Simulation summary

Cs2Hg2I4Br2·H2O in Pc, (0 0 1) surface / r2SCAN+rVV10 / surface energy 0.21 J m⁻²
intermetallic Zr2WRe3 in R-3m / r2SCAN / modulus of rigidity 64 GPa / elastic modulus (E) 177 GPa